Cu₃NbTe₄ in I-42m, (100) surface plane; r²SCAN; surface energy per unit area 0.25 J/m²
Hf₆FePb₂ in P-62m; r²SCAN (remark: the magnetic order is undecided); net magnetic moment μ 0.00 μB/atom
Zr₃TiO₈ in I-42m; r²SCAN; crystal density 5.61 g/cc; decomposition energy ΔEd (compound minus competing phases) 22 meV per atom; crystal binding energy relative to isolated atoms 7.32 eV per atom
Sc3InO in Pm-3m, element: O, hole: whole; r2SCAN, with a whole hole; O K-edge energy at the first inflection point (full core hole) 532.1 eV; position of the lowest-energy peak in the oxygen K-edge X-ray absorption spectrum calculated with a full 1s core hole 532.6 eV; σ_abs at the first O K-edge XAS peak (FCH) 1.136 Mb; position of the oxygen K-edge absorption maximum in the full core-hole (FCH) approximation 535.5 eV
KMnP3O9 in P-6c2; r2SCAN+U; net magnetic moment μ 0.00 μB/atom
Mg₂BiN in R-3m, (0001) surface plane; r²SCAN; surface energy per unit area 0.76 J/m²
Sr₄As₂O in I4/mmm; r2SCAN+U ΔSCF, scaled to measurement; estimated lowest 4f→5d absorption energy of Ce³⁺ 2.09 eV
Er₄S₃ in R-3m, (01-18) surface plane; RPBE; RPBE adsorption energy of O -2.60 eV
Lu₂TlC in P6₃/mmc; r²SCAN; crystal density 11.20 g/cc; decomposition energy ΔEd (compound minus competing phases) -15 meV per atom; crystal binding energy relative to isolated atoms 5.15 eV per atom; electronic DOS g(EF) 0.38 per eV per atom
Hf₃Zr₂Ge₃ in P6₃/mcm, (0001) surface plane; r²SCAN; electron work function 3.30 eV
TiGeO4 in Cmmm; G0W0 from r2SCAN; one-shot GW band gap 3.19 eV
Er₄PdHg in F-43m, face: (1 0 0); r2SCAN+rVV10, with faces that a learned potential relaxed and DFT didn't; E_f (5 nm NP, from slabs relaxed by MLIP, not DFT) -0.341 eV per atom
LuRhIn in Pnma; r²SCAN; crystal density 10.73 g/cc; decomposition energy ΔEd (compound minus competing phases) 7 meV per atom; crystal binding energy relative to isolated atoms 4.87 eV per atom; electronic DOS g(EF) 0.44 per eV per atom
HfNiBi in F-43m; r²SCAN; formation energy per atom -0.23 eV per atom
VCo₄Ga₃ in I4/mmm; r2SCAN, from the Fermi surface; mean free-carrier plasma frequency ωpl 3.51 eV
FePt₂Cu in I4/mmm, (114) surface plane; r²SCAN; electron work function 4.52 eV
Sc₃IrO₆ in R-3; r2SCANh; theoretical band gap 3.48 eV
Cu₃NbO₄ in I-42m, (101) surface plane; r²SCAN (remark: perhaps lowered by a distortion); surface energy per unit area 0.31 J/m²
GaSn₁₆(BF₄)₇F₂₈ in Cm; r2SCAN+rVV10; crystal density 4.23 g/cc; decomposition energy ΔEd (compound minus competing phases) 13 meV per atom; crystal binding energy relative to isolated atoms 4.61 eV per atom
LiAsF₆ (lithium hexafluoroarsenate) in R-3; r2SCAN+rVV10; electron effective mass m* 1.21 m_e
PuNi₂Si₂ in I4/mmm; r²SCAN; cell volume per atom 15.0 Å^3/atom
CoGa₄ in Im-3m; r²SCAN; formation energy per atom -0.08 eV per atom
Mg₇Au₂In in C2/m; r²SCAN; net magnetic moment μ 0.00 μB/atom
LiHf₂N₃ in Immm; r²SCAN; bulk elastic modulus 200 GPa
AgCdGaTe₃ in C222₁, Ag vacancy defect; the study of a defect (r2SCAN, against HSE06's band edges); defect formation energy for a midgap Fermi level, minimized over the allowed atomic chemical potentials 0.15 eV
NiCuAl in P-3m1; r²SCAN; cell volume per atom 11.7 Å^3/atom
U2NiSb4 in P-4m2; r²SCAN; net magnetic moment μ 0.00 μB/atom
MnFeAl₁₂ in Amm2; r²SCAN; cell volume per atom 14.9 Å^3/atom
Ti₃CuGa₂ in Cmmm; r²SCAN; crystal density 6.31 g/cc; decomposition energy ΔEd (compound minus competing phases) 23 meV per atom; crystal binding energy relative to isolated atoms 4.35 eV per atom; electronic DOS g(EF) 0.44 per eV per atom
TaRuB in Pmma; r2SCAN+rVV10; theoretical band gap 0.00 eV
MnFe₂B₄ in Immm; r²SCAN; modulus of rigidity 170 GPa; Young modulus 411 GPa
hexagonal YGaO₃ in P6₃cm; HSE06; theoretical smallest direct band-gap energy Eg,dir 4.73 eV